DFT results

- one Cr atom on free-standing single-layer h-BN with an SW (55-77) defect, as-landed position, atom supplied from below: r²SCAN+rVV10 (remark: the atom heals the defect) Bader charge of Cr 0.24 e, Hirshfeld moment of Cr 5.40 μB, net spin moment 6 μB, shortest Cr-B distance 2.48 Å
- lone Cr atom on a free-standing 1H-MoS$_{2}$ sheet, one layer thick, with Re substituting for one Mo, in its adsorbed configuration: r²SCAN+rVV10 Bader charge of Cr 0.82 e, Hirshfeld moment of Cr 4.46 μB, net spin moment 5 μB, shortest Cr-S distance 2.38 Å, shortest Cr-Re distance 3.04 Å